First-principles data

We ran HSE06 on interstitial H atom in the vicinity of the a-Al₂O₃/a-InGaZn₄O₇ interface (within amorphous Al₂O₃, 4.5 Å off interface 1, attached to 1 O in charge state q = +1, to 2 Al in charge state q = -1) (remark: one site in one model; shallow levels aren't counted) and found that its stable defect charge from VBM to CBM of amorphous InGaZn₄O₇ is 1 e.